Simulation summary

r2SCAN ΔSCF on r2SCAN+rVV10 geometries predicts that a Cl atom (in C10H9ClHf; bonded to Hf, and to 3 Mo of the surface) of reacted HfCp2Cl2 (split into C10H9ClHf (on Mo), H (on Mo) and Cl (on Mo)) on bare Mo(110) (coverage 0.89 per nm²) (remark: not checked against measurements; other products may be lower) has a core-level Cl 2p3/2 binding-energy shift (relative to Cl bonded to Hf in gaseous HfCp2Cl2, after adding the adsorbate-free surface's work function) of 0.20 eV, an initial-state part of the Cl 2p3/2 shift (relative to Cl bonded to Hf in gaseous HfCp2Cl2, after adding the adsorbate-free surface's work function) of 2.91 eV and a final-state (screening) part of the Cl 2p3/2 shift (relative to Cl bonded to Hf in gaseous HfCp2Cl2, after adding the adsorbate-free surface's work function) of -2.71 eV.
r2SCAN+rVV10 predicts that the reaction Zr-O + H2O → Zr-OH + H-O of one molecule with one Zr-O bond in a-ZrO2 (bond selected as typical, Zr–O distance 2.05 Å, first shell of 6 O for the attacked Zr and 3 Zr for the leaving O, Zr–O–Zr angles involving the bond 99°, 125°) (remark: a learned potential made the glass; other bonds change too) has a change in zero-point energy on forming the prereaction complex from the gas-phase molecule and the empty glass of 0.10 eV.
r2SCAN+rVV10 gives the (210) surface of antipolar orthorhombic (Pbca) Hf0.5Zr0.5O2 (long axis a, with water at a chemical potential of -1.0 eV from a free molecule's energy at 0 K, lowest termination found) (remark: not checked against measurements) a surface energy of 1.97 J/m² and a water coverage of 0 H2O per nm².
PBE0-D4//rev-vdW-DF2 gives the sublimation 1/2 Zr2(C8H14NO2)2(OiPr)6(s) → ZrC17H35NO5(g) (C8H14NO2 has SMILES COCCN=C(C)C=C(C)[O-]) (molecular crystal, space group P-1, 1 formula unit per primitive cell) (remark: the same calculation in rev-vdW-DF2 missed its lab check on differences between like compounds) an electronic energy change on sublimation (no vibrational terms) of 138.6 kJ mol⁻¹ and a ΔH_sub(298 K) estimated as ΔE_static − 2RT of 133.7 kJ mol⁻¹.
HSE06 on r2SCAN geometries gives a Zn atom (bonded to 4 O; 3.22 Å from the defect) at an O vacancy holding two H (charge 0; as two H on metals; the missing O was bonded to 4 Zn; nearest metals Zn at 1.9 Å, Zn at 2.0 Å, Zn at 2.1 Å, Zn at 2.1 Å and Zn at 3.7 Å) in amorphous In-Ga-Zn oxide (In:Ga:Zn = 1:1:4) (remark: such values missed their lab check; a learned potential made the glass; includes a lasting rearrangement of the glass) a ⁶⁷Zn NQCC (C_Q) of -20.5 MHz.
r2SCAN+rVV10 gives the reaction triazole → C2H2N3* + H* (by N-H scission, opening one of the surface's Si-N bonds; triazole = 1,2,4-triazole) on amorphous Si3N4 with 4.3 NH2 and 4.3 NH per 100 Å² of surface (simulation cell cross-section 1.16 nm²) (remark: its edge-sharing tetrahedra may be unusually reactive; one patch of a glass that a learned potential made; the slab has a lower form) a final-state (FS) bond length of the new H–N bond of 1.01 angstrom and a final-state (FS) bond length of the new N–Si bond of 1.83 angstrom.
HSE06 (partly with r2SCAN force constants) + T-matrix and Boltzmann transport predicts that B substituting for Sb in gallium antimonide (GaSb) (defect charge -2, carrier-phonon scattering not included) (remark: the same calculation in r2SCAN missed its lab check on dopants that give free carriers; the defect's scattering is probably a little low) has a threshold defect concentration (10% decrease in lattice thermal conductivity κ_lat, 300 K) of 1.4e+19 per cm³ and a threshold defect concentration (50% decrease in lattice thermal conductivity κ_lat, 300 K) of 2e+20 per cm³.
ωB97M-V//ωB97X-D3(BJ) gives the dissociation of gaseous GaClI⁺ into GaI and Cl⁺ (remark: not checked against measurements) an energy of dissociation at 0 K of 7.41 eV.
rev-vdW-DF2 gives Mo on W's site in free-standing monolayer 2H-WSe2 (remark: not checked against measurements) a charge-neutral formation energy with respect to bcc molybdenum and bcc tungsten of -0.38 eV.
DFT-PBEsol predicts that magnesium- and titanium-codoped wurtzite AlN, with 8.33% and 8.33% of cation sites occupied, respectively (cell and ions relaxed to zero stress, one Al40Mg4Ti4N48 SQS cell, single ferroelectric domain) (remark: the same calculation in r2SCAN+rVV10 missed its lab check) has a piezoelectric tensor component d33 of 9.7 pm/V, a piezoelectric tensor component d31 of -3.6 pm/V, a piezoelectric tensor component d15 of -2.8 pm/V and an effective d33,f of a film clamped by its substrate, along c of 6.78 pm/V.
DD-r2SCAN predicts that Mn on Hf's site in monoclinic HfO2 (P21/c) (net spin 4 μB at charge +1 and 3 μB at charge 0) (remark: the spin is unsure) has a generalized coordinate change ΔQ, charge states +1/0 of 2.98 amu^½ Å and a largest atomic displacement between the +1 and 0 charge states of 0.16 angstrom.
r2SCAN+rVV10 gives N2H4 on Si(100)-(2×1) with each dimer atom capped by a single H (intact molecule, surface coverage 0.85 nm^-2) a surface deformation energy of 0.01 eV, an adsorbate distortion energy of -0.01 eV, an interaction energy of the strained adsorbate and surface in the distortion/interaction analysis of -0.31 eV, a nonlocal dispersion component of E_ads of -0.16 eV, an adsorption-induced change in zero-point energy of 0.03 eV and a highest-frequency harmonic mode of the adsorbate of 3532 1/cm.